DFT results

r²SCAN, with faces that a learned potential relaxed and DFT didn't predicts that strontium diazenide (I4/mmm) has a formation energy of a 5 nm nanoparticle from MLIP-relaxed slabs (no DFT relaxation) of -0.564 eV atom⁻¹.